Computed values

When a B atom occupying a Ge lattice site in zinc-blende Ge0.5Si0.5 (#216) (ordered approximant, net defect charge -1 e) is calculated with r²SCAN, the B–Si interatomic distance (4 closest Si neighbours) is 2.09 angstrom and the radial force constant kr between B and each of its 4 nearest Si neighbours is 6.1 eV/Å².